| compound | symmetry | system | method | remark | result |
|---|---|---|---|---|---|
| amorphous In-Ga oxide (In:Ga = 1:5) | - | O atom (bonded to 3 Ga at 1.88 to 1.95 Å) (the higher in coupling of 2 such), defect-free, quenched sample 8 | r²SCAN with semicore states | such values missed their lab check; a learned potential made the glass | ¹⁷O quadrupole coupling constant (C_Q) 5.72 MHz |
| gaseous MgEt2 | - | name: diethylmagnesium | G0W0@ωB97X-D3(BJ)//ωB97X-D3(BJ) | - | ionisation energy of occupied level 1, counted from the highest, degenerate levels grouped 8.3 eV |
| the reaction Co(iPr-amd)2* → Co(CH3CH(CH3)NC(CH2)NCH(CH3)CH3)(iPr-amd)* + H* on Si-terminated CoSi2(111) precovered with 2.0 N(CH3)2 per nm² | - | 1.49 nm² cell, iPr-amd: N,N'-diisopropylacetamidinate | RPBE//rev-vdW-DF2 | may be bound too weakly, as this method favours another spin; the reactant is unbound in this method, so this means little | activation barrier relative to the adsorbed reactant 2.18 eV |
| wurtzite GaN | P63mc | Ca on Ga's site next to P on N's site, net spin 1 μB at charge 0 and 0 μB at charge -1 | DD-r²SCAN | the pair isn't bound at some charges | (0/−) defect level above the top of the valence band 1.35 eV; (0/−) defect level below the bottom of the conduction band 2.34 eV |
| interstitial H near the interface of Al2SiO5 on GaN(0001) | - | 2.8 Å into the amorphous Al2SiO5 from interface 2, the N face, (000-1), of GaN against Al2SiO5, bonded to 1 O at charge +1, bonded to 1 Al at charge -1 | HSE06 | one site in one model | net spin moment, q = +1 0.00 μB; shortest bond length of the H atom, to O, charge state +1 1.001 angstrom; IAO charge on the hydrogen atom (q = +1) 0.39 e |
| amorphous mixed oxide of indium, gallium and zinc in the atomic proportions 4:1:1 | - | O vacancy with one H 4.0 Å away (charge 0; as H on metal; the missing O was bonded to 3 In and 1 Ga; the metals nearest to the vacant site are In at 1.8 Å, In at 1.9 Å, In at 2.5 Å, In at 3.3 Å and In at 3.4 Å) | LAK on r²SCAN geometries | not checked against measurements; a learned potential made the glass; it may ionize in a larger cell; this form is never the stable one in HSE06 | second-moment width √M_2 of the full In, Ga and H ESR hyperfine envelope 238.9 mT; residual In, Ga and H hyperfine-induced ESR width without the dominant nucleus (SD of the full spectrum about its centre) 156.1 mT; spin participation ratio (as a fraction of a cell of about 170 atoms) 0.055 |
| adsorbate-free Pt (111) facet | - | surface Pt atom (bonded to 9 Pt, and to N and 3 Si of the adsorbate; 0.1 Å below the adsorbate-free surface's top heavy atom) beside reacted trisilylamine (split into H3NSi3 (on Pt) and 6 × H (on Pt)), coverage 0.94 per nm² | PBEsol ΔSCF on r²SCAN+rVV10 geometries | its lab check passed, but had no case like this; other products may be lower | Pt 4f7/2 BE (vs. E_F, one-point calibration to experiment) 71.29 eV; Pt 4f7/2 chemical shift referenced to the substrate's own Pt 4f7/2 line 0.23 eV |
| Ta(110) (clean surface) | - | ordered monolayer of the thiol C12H10S (R-SH → RS* + ½ H2, R = biphenyl-4-yl) | r²SCAN+rVV10 on rev-vdW-DF2 geometries | this kind of calculation missed its lab check; at one density or more, a packing with broken molecules is lower, so the layer may not last | grafting density giving the lowest per-molecule energy (of 3.72, 4.35 and 5.21) 3.72 molecules/nm² |